According to GGA-PBEsol, Co3PdNi8 (C2/m) has a density of states within about 0.4 eV of the Fermi energy of 1.270 states/eV per atom, a spin polarization around the Fermi energy of -67.81 %, a polycrystalline shear modulus in the Voigt-Reuss-Hill approximation of 112.0 GPa, a Hill-averaged Young's modulus of 288.9 GPa, a max. Γ phonon freq. (computed cell) of 310.3 1/cm and a largest local spin magnetic moment μ_spin of 1.769 μB.
According to r2SCAN+D3(BJ)+SOC, Sc3ZnIn2 (P4/mmm, tetragonal) has a density of states within about 0.4 eV of the Fermi energy of 0.599 states/eV per atom.
According to HSE, L10 PtPd has a density of states within about 0.4 eV of the Fermi energy of 0.911 states/eV per atom and a max. Γ phonon freq. (computed cell) of 209.3 1/cm.
At the LDA level, MnIr3 (P2/m, monoclinic) shows a density of states within about 0.4 eV of the Fermi energy of 1.108 states/eV per atom and a largest local spin magnetic moment μ_spin of 2.697 μB.
According to AM05, ZrSc3Mo6Cr2 (R3m, rhombohedral) has a density of states within about 0.4 eV of the Fermi energy of 1.013 states/eV per atom.
According to OFR2, Sr3HfTi2Pt6 (Cmmm) has a density of states within about 0.4 eV of the Fermi energy of 0.609 states/eV per atom and a SrHfPt2–SrTiPt2 mixing energy (P4/mmm endmembers as reference) of 3.831 meV per atom.
At the LDA level, HfNb4Mo (Amm2) shows a density of states within about 0.4 eV of the Fermi energy of 1.208 states/eV per atom.
At the SCAN level, Zr3TiCo4Si4 (I4mm, tetragonal) shows a density of states within about 0.4 eV of the Fermi energy of 0.621 states/eV per atom.